| Formula | System | Method | Remark | Result |
|---|---|---|---|---|
| magnesium-doped wurtzite ZnO (33.3% of cation sites) | (0001) film, +2% biaxial strain, Zn$_{32}$Mg$_{16}$O$_{48}$ SQS cell, homogeneous polarization switching via the h-BN-like structure | r2SCAN+rVV10 | - | volume per cation site (at the transition state) 21.49 Å³; c/a ratio (at the transition state) 1.377; calculated band gap (at the transition state) 2.33 eV |
| interstitial H in a-InGaZnO$_4$ at a reduced density of 5.53 g/cm³ | number of atoms: 168, sample index: 2, Fermi level: CBM, reference: ½H$_2$ | HISS | a learned potential made the glass; not checked against measurements | formation energy at the most stable site (charge +1) -0.65 eV; formation energy at the most stable site (charge -1, counting only the hydride at -1) 0.41 eV |